Simulation summary

diffusion of Re atoms along the Σ5 (310) symmetric tilt grain boundary ([001] tilt axis) in bcc Mo
functional: PBEsol
remark: the same calculation in r2SCAN missed its lab check
activation energy including any defect formation (along [001]): 2.60 eV
activation energy including any defect formation (along [1-30]): 2.73 eV
activation energy in the easiest direction minus the bulk's: -1.72 eV
activation energy in the easiest direction minus the bulk's, plus the segregation energy: -1.88 eV

Ti diffusion along the Σ3 (111)[1-10] symmetric tilt grain boundary in fcc Ir
functional: RPBE
remark: the same calculation in r2SCAN missed its lab check
activation energy including any defect formation (along [1-10]): 3.50 eV
activation energy including any defect formation (along [11-2]): 3.50 eV
activation energy in the easiest direction minus the bulk's: -0.65 eV
activation energy in the easiest direction minus the bulk's, plus the segregation energy: -0.77 eV

titanium diffusion along the (11-21)[1-100] symmetric tilt grain boundary in hexagonal close-packed ruthenium
functional: PBEsol
remark: the same calculation in r2SCAN missed its lab check
activation energy including any defect formation (along [1-100]): 3.47 eV
activation energy including any defect formation (along [11-2-6]): 3.49 eV
activation energy in the easiest direction minus the bulk's: -1.85 eV
activation energy in the easiest direction minus the bulk's, plus the segregation energy: -2.29 eV

B diffusion along the coincidence interface of Rh(111) with Ti-terminated TiN(111), matched at 16:13 surface cells, rotated by 13.9°, TiN strained by -0.4% and -0.4%
functional: r2SCAN
remark: this method missed its lab check; an idealized interface
activation energy including any defect formation (along [-101]): 1.93 eV
activation energy including any defect formation (along [1-21]): 1.93 eV
activation energy in the easiest direction minus the bulk's: -0.24 eV
activation energy in the easiest direction minus the bulk's, plus the segregation energy: -0.51 eV

grain boundary diffusion of P along the Σ3(111)[1-10] symmetric tilt boundary of fcc Rh
functional: r2SCAN
remark: this method missed its lab check
activation energy including any defect formation (along [1-10]): 1.81 eV
activation energy including any defect formation (along [11-2]): 1.81 eV
activation energy in the easiest direction minus the bulk's: -0.26 eV
activation energy in the easiest direction minus the bulk's, plus the segregation energy: -0.33 eV

Al diffusion along the coincidence interface of Ru(0001) with N-terminated TiN(111), commensurate 16:13 interface supercell, rotated 13.9°, TiN strained 0.3%/0.3%
functional: RPBE
remark: the same calculation in r2SCAN missed its lab check; an idealized interface
activation energy including any defect formation (along [2-1-10]): 2.83 eV
activation energy including any defect formation (along [01-10]): 2.83 eV
activation energy in the easiest direction minus the bulk's: -1.60 eV
activation energy in the easiest direction minus the bulk's, plus the segregation energy: -2.43 eV

N migration along the fcc Ag Σ11 (113)[1-10] symmetric tilt GB
functional: r2SCAN
remark: this method missed its lab check
activation energy including any defect formation (along [1-10]): 0.71 eV
activation energy including any defect formation (along [33-2]): 0.87 eV
activation energy in the easiest direction minus the bulk's: 0.07 eV
activation energy in the easiest direction minus the bulk's, plus the segregation energy: -0.29 eV

Ti diffusion along the coincidence interface of Ru(0001) with Al-terminated α-Al2O3(0001), commensurate 3:1 interface supercell, rotated 30°, Al2O3 strained -1.6%/-1.6%
functional: PBEsol
remark: the same calculation in r2SCAN missed its lab check; an idealized interface; the cell's two interfaces act on each other across the thin layer
activation energy including any defect formation (along [2-1-10]): 3.25 eV
activation energy including any defect formation (along [01-10]): 3.25 eV
activation energy in the easiest direction minus the bulk's: -2.07 eV
activation energy in the easiest direction minus the bulk's, plus the segregation energy: -3.37 eV

Co diffusion along the Σ13 (320)[001] symmetric tilt grain boundary in fcc Cu
functional: RPBE
remark: the same calculation in r2SCAN missed its lab check
activation energy including any defect formation (along [001]): 0.64 eV

S diffusion along the coincidence interface of Cu(111) with C-terminated 3C-SiC(-1-1-1), matched at 13:9 surface cells, rotated by 13.9°, SiC strained by -1.4% and -1.4%
functional: PBEsol
remark: the same calculation in r2SCAN missed its lab check; an idealized interface; may depend on the cell's width
activation energy including any defect formation (along [-101]): 2.22 eV
activation energy including any defect formation (along [1-21]): 2.22 eV
activation energy in the easiest direction minus the bulk's: 0.61 eV
activation energy in the easiest direction minus the bulk's, plus the segregation energy: -0.37 eV

diffusion of Si along the Cu(111)–Ru(0001) coincidence boundary, 13:12 interface supercell, azimuthal rotation 16.1°, misfit strain of -2.7% and -2.7% taken up by Ru
functional: PBEsol
remark: the same calculation in r2SCAN missed its lab check; an idealized interface
activation energy including any defect formation (along [-101]): 1.56 eV
activation energy including any defect formation (along [1-21]): 1.56 eV
activation energy in the easiest direction minus the bulk's: -0.30 eV
activation energy in the easiest direction minus the bulk's, plus the segregation energy: -0.79 eV